{"formula": "the reaction CH3C(N)N* → CH3CN* + N* on Al/Co-terminated CoAl(110)", "xc": "harmonic transition-state theory on RPBE//rev-vdW-DF2", "log10 of the forward rate constant in s⁻¹ (200 °C)": 1.0, "log10 of the forward rate constant in s⁻¹ (300 °C)": 3.3, "log10 of the forward rate constant in s⁻¹ (400 °C)": 4.9, "log10 of the backward rate constant in s⁻¹ (300 °C, per site at unit coverages)": -0.4}
{"formula": "cleavage of the Si-N bond in Si(NHSiH3)3-NH2 (Si3N4 cluster model) by aqueous HF in the presence of H3PO4", "case": "reactants plus 3 explicit H2O, preformed etchant complex conc. 1 M, associative mechanism", "xc": "ωB97M-V/SMD//B3LYP-D4", "remark": "this method missed its lab check", "Gibbs energy of the third intermediate relative to the separated reactants (adduct, 25 °C) [kJ/mol]": -58.3, "Gibbs energy of the fourth transition state relative to the separated reactants (Si-O breaks, 25 °C) [kJ/mol]": -15.0, "Gibbs energy of the fourth intermediate relative to the separated reactants (adduct, 25 °C) [kJ/mol]": -56.2, "Gibbs energy of the fifth transition state relative to the separated reactants (H transfer, 25 °C) [kJ/mol]": -41.4, "Gibbs energy of the fifth intermediate relative to the separated reactants (adduct, 25 °C) [kJ/mol]": -41.7, "Gibbs energy of the sixth transition state relative to the separated reactants (Si-N breaks, 25 °C) [kJ/mol]": -20.7}